Within r2SCAN+U+rVV10, TiV2Cl6 in P-31c is found to have a largest atomic magnetic moment of 2.46 μ_B, a saturation magnetisation μ_0M_s of 0.00 T and an energy of the lowest non-ferromagnetic order relative to the ferromagnetic state of -16 meV per magnetic atom.
Y2BaH7 in I4/mmm, #139 was studied in r²SCAN, where its calculated E_gap equals 0.00 eV.